cooperite (platinum monosulfide) by HSE06 with spin-orbit coupling where it matters, over all directions -> mean electron mass 0.35 electron masses